Calculated properties

- cubic Ge1 Mg6 O8 (Fm-3m), gap: G0W0, wavelength: 150, thickness: 500: G₀W₀@r²SCAN calculated band gap by G0W0 to which the spectrum is moved 7.61 eV